C₁₃H₂₂O₂ (space group P2₁) was studied in r2SCAN+rVV10, where its H–O nearest-neighbor distance equals 0.99 Å, its C–H nearest-neighbor distance equals 1.08 Å and its NN C–C separation equals 1.33 Å.